Simulation summary

According to HSE06, N on O's site in amorphous In-Ga-Zn oxide (In:Ga:Zn = 3:1:1) (at an O site originally bonded to Ga at 1.83 Å, In at 2.07 Å, In at 2.20 Å) (remark: a learned potential made the glass; not checked against measurements, and a related check on crystals missed; a single hole may be bound too weakly; one site in one model) has a correlation energy U of 0.48 eV.
At the HSE06 (relaxed in HSE06) level, self-trapped holes (a peroxide at charge +2) in amorphous In-Zn oxide (In:Zn = 1:1) (on atoms within a few Å of an O site at the top of the valence band, originally bonded to Zn at 1.90 Å, Zn at 1.92 Å, In at 2.13 Å) (remark: a learned potential made the glass; not checked against measurements, and a related check on crystals missed; one site in one model; includes a lasting rearrangement of the glass) shows a correlation energy U of -0.67 eV.
At the HISS level, an O vacancy near the interface of SiO2 on 4H-SiC(11-20) (2.0 Å into the amorphous SiO2 from interface 1, at a site bonded to 2 Si) (remark: one site in one model; the carrier is trapped on other atoms nearby; the same calculation in HSE06 missed its lab check) shows a defect effective U parameter centered on charge state 0 of 3.56 eV.
According to HSE06, N on O's site in amorphous In-Zn oxide (In:Zn = 1:3) (at an O site originally bonded to Zn at 1.96 Å, Zn at 1.96 Å, Zn at 2.00 Å, Zn at 2.05 Å) (remark: a learned potential made the glass; not checked against measurements, and a related check on crystals missed; a single hole may be bound too weakly; one site in one model) has a correlation energy U of 0.27 eV.
According to DD-PBE0, N on O's site in amorphous InGaZnO4 (cooled at 3 K/ps) (at an O site originally bonded to Ga at 1.88 Å, Zn at 2.02 Å, Zn at 2.10 Å, In at 2.29 Å) (remark: a learned potential made the glass; not checked against measurements, and a related check on crystals missed; a single hole may be bound too weakly; one site in one model; includes a lasting rearrangement of the glass) has a correlation energy U of -0.61 eV.
According to TASK, interstitial-type H defect near the interface of an orthorhombic Hf0.5Zr0.5O2(100) layer on non-crystalline SiO2 (4.1 Å into the orthorhombic Hf0.5Zr0.5O2 from interface 2, bonded to 1 O at charge +1, bonded to 1 Hf + 2 Zr at charge -1) (remark: one site in one model; the H stays a proton, with its electrons on the stack's own atoms; its depth differs with its charge; the same calculation in HSE06 missed its lab check) has a defect effective U parameter centered on charge state 0 of -3.65 eV.
At the HISS level, a Si dangling bond back-bonded to two Si atoms and one O atom near the interface of a Si(001)/SiO2/Al-doped HfO2 stack (0.6 Å into the Si from interface 1, the upper (001) face of Si against SiO2) (remark: one site in one model; the same calculation in HSE06 failed its lab check) shows a defect effective U parameter centered on charge state 0 of 1.14 eV.
At the HSE06 level, an O vacancy near the interface of Al2O3 on GaN(0001) (1.7 Å into the amorphous Al2O3 from interface 2, the N face, (000-1), of GaN against Al2O3, at a site bonded to 3 Al) (remark: one site in one model; the defect moves or rebonds away from this site; a lower structure may be missing; this method missed its lab check) shows a defect effective U parameter centered on charge state +1 of -0.73 eV.
According to HSE06, a substitutional nitrogen impurity (N_O) in amorphous In-Ga-Zn-O of composition In:Ga:Zn = 1:4:1 (at an O site originally bonded to Ga at 1.82 Å, Zn at 1.96 Å, In at 2.08 Å) (remark: a learned potential made the glass; not checked against measurements, and a related check on crystals missed; a single hole may be bound too weakly; one site in one model) has a correlation energy U of 0.95 eV.
At the HSE06 (relaxed in HSE06) level, N on O's site in amorphous In-Ga-Zn oxide (In:Ga:Zn = 10:1:1) (at an O site originally bonded to In at 2.01 Å, In at 2.12 Å, In at 2.14 Å) (remark: a learned potential made the glass; not checked against measurements, and a related check on crystals missed; one site in one model) shows a correlation energy U of 0.16 eV.
At the HSE06 level, an O vacancy near the interface of SiO2 on Si3N4 (4.1 Å into the amorphous SiO2 from interface 2, at a site bonded to 2 Si) (remark: one site in one model; includes a wider rearrangement of the stack; not converged with the cell's size; this method missed its lab check) shows a defect effective U parameter centered on charge state -1 of 0.31 eV.
At the r2SCAN level, a peroxy linkage formed by self-trapped holes (charge state +2) in an amorphous oxide of Ga and Zn in the atomic ratio 5:1 (on atoms within a few Å of an O site at the top of the valence band, originally bonded to Ga at 1.90 Å, Ga at 1.90 Å, Zn at 2.07 Å, Ga at 2.29 Å) (remark: a learned potential made the glass; not checked against measurements, and a related check on crystals missed; a single hole may be bound too weakly; one site in one model; the holes would rather be in the valence band) shows a correlation energy U of -0.20 eV.
At the r2SCAN level, oxygen vacancy near the a-SiO2/a-InGaZnO4 interface (3.3 Å into the amorphous InGaZnO4 from interface 1, at a site bonded to 1 Ga + 1 In + 2 Zn) (remark: one site in one model; includes a wider rearrangement of the stack; not converged with the cell's size; a lower structure may be missing; the same calculation in HSE06 missed its lab check) shows a defect effective U parameter centered on charge state +1 of -1.62 eV.
According to HSE06+D3(BJ), an S vacancy near the interface of amorphous HfO2 on monolayer WS2 (1.5 Å into the monolayer WS2 from interface 2, at a site bonded to 3 W) (remark: one site in one model; this method missed its lab check) has a defect effective U parameter centered on charge state -1 of 0.64 eV.
According to DD-PBE0, self-trapped holes (a peroxide at charge +2) in amorphous In-Ga oxide (In:Ga = 2:1) (on atoms within a few Å of an O site at the top of the valence band, originally bonded to In at 2.02 Å, In at 2.07 Å, In at 2.14 Å) (remark: a learned potential made the glass; not checked against measurements, and a related check on crystals missed; a single hole may be bound too weakly; one site in one model) has a correlation energy U of -1.01 eV.
At the r2SCAN level, a Si vacancy near the interface of SiO2 on Si(001) (model 3) (8.8 Å into the Si from interface 2, at a site bonded to 4 Si) (remark: one site in one model; a nearby site is lower; a lower state of another sort isn't counted; the defect moves or rebonds away from this site; the carrier is trapped on other atoms nearby; the same calculation in HSE06 missed its lab check) shows a defect effective U parameter centered on charge state -1 of 0.38 eV and a defect effective U parameter centered on charge state -2 of 0.63 eV.